{"compound": "M-phase (P21/c) HfO2 (-111) film with 5 layers of metal ions and vacuum on both sides", "system": "4 O replaced by NH on each surface per 44 Å² cell", "method": "r2SCAN+rVV10", "remark": "not checked against measurements", "mean N–cation bond length, N with CN = 4 (cations), inside the film [Å]": 2.13, "mean net atomic charge (Bader) of N with 4 nearest-neighbour cations, film interior [e]": -1.68}
{"compound": "gas-phase ion-pair formation e⁻ + CrCp(CO)2(NO) → CrCp(CO)2⁺ + NO⁻ + e⁻", "method": "ωB97M-V//ωB97X-D3(BJ)", "remark": "not checked against measurements; far from the other functionals; the double hybrid and the other functionals disagree", "minimum energy thermochemically required for the reaction at 0 K [eV]": 8.28}